DFT results

[DFT-PBE] WMoSe4, sheet: conduction band minimum below the vacuum level = 3.69 eV
[DFT-HSE06] Sb2Te3, freestanding sheet, biaxial in-plane strain ε = +3%: conduction band minimum below the vacuum level = 4.65 eV
[PBE+D3] PbSn3O4, sheet (remark: doubtful): conduction band minimum below the vacuum level = 2.39 eV
[DFT-HSE06] WS2, freestanding sheet: conduction band minimum below the vacuum level = 3.79 eV
[DFT-HSE06] MoS2, sheet, +1.6% uniaxial strain in its plane, at right angles to a shortest lattice vector: conduction band minimum below the vacuum level = 4.30 eV
[RPBE] ScSbSe2Te, freestanding sheet, biaxial in-plane strain ε = +0.5% (remark: doubtful): conduction band minimum below the vacuum level = 4.89 eV
[DFT-PBE] LiGaSSe, freestanding sheet, keeping the InGaSSe lattice (remark: doubtful): conduction band minimum below the vacuum level = 5.61 eV
[DFT-PBE] Zr2TiSe6, freestanding sheet: conduction band minimum below the vacuum level = 5.37 eV
[DFT-PBEsol] GaSbSeTe2, freestanding sheet (remark: doubtful): conduction band minimum below the vacuum level = 4.60 eV
[DFT-PBEsol] GaN, sheet: conduction band minimum below the vacuum level = 3.40 eV
[PBE+D3] BiSbTe3, freestanding sheet, biaxial in-plane strain ε = +3% (remark: doubtful): conduction band minimum below the vacuum level = 4.07 eV
[DFT (LDA)] Zr2SnPtSe8, freestanding sheet, +1.6% uniaxial strain along the shortest lattice vector, other dimensions fixed: conduction band minimum below the vacuum level = 5.41 eV
[DFT-PBE] WTeSe, freestanding sheet, biaxial in-plane strain ε = +1.5%: conduction band minimum below the vacuum level = 3.74 eV
[DFT (LDA)] Mo3SSe3Te2, freestanding sheet, biaxial in-plane strain ε = +0.5% (remark: doubtful): conduction band minimum below the vacuum level = 4.00 eV
[HSE03] Bi3SbSe6, freestanding sheet (remark: doubtful): conduction band minimum below the vacuum level = 4.86 eV
[DFT-r2SCAN] ZrTiSnSe6, freestanding sheet, biaxial in-plane strain ε = +2.4%: conduction band minimum below the vacuum level = 5.54 eV